Formula, Space group, Method, Heat of formation [eV per atom], measured
La36W5AsO72, P-1, r2SCAN meta-GGA, -3.44, -
hexagonal Ca₃SiO₅, P6₃mc, r2SCAN meta-GGA, -3.27, Ca3SiO5 (phase not stated): formation enthalpy = -2931 kJ/mol (298 K)
orthorhombic Ca₃H₅Cl, Cmcm, r2SCAN meta-GGA, -1.01, -
Cu3Au-type La₃In, Pm3̄m, DFT (PBEsol), -0.33, -
orthorhombic intermetallic Ca₃Ga₂Sn₂, Immm, r2SCAN meta-GGA, -0.68, -
orthorhombic intermetallic Ag₄ZnGa, Pnma, r2SCAN meta-GGA, -0.04, -
sudburyite (PdSb), P63/mmc, r2SCAN+rVV10, -0.43, -
trigonal FeGaTeO₆, P3̄1c, r2SCANh, -1.52, -